Calculated properties

ordered PbS0.125Se0.875 (No. 47) by revM11 → theoretical max. energy gap near EF 5.569 eV, theoretical energy gap between occupied and unoccupied states 5.569 eV
TiIn (Pmma), (110) surface, 10.2 Å film by HSE (remark: doubtful: it includes the strain energy of another functional's geometry) → specific surface energy 1.38 J/m^2
Ta2VRh (P42/mmc), W substituting for Ta, 1 in 16 by r²SCAN → DOS within ~0.4 eV of EF 0.848 states/eV per atom
S2Se2SnZr (No. 31), sheet, 3 monolayers by rVV10 (remark: doubtful) → valence band maximum below the vacuum level 6.25 eV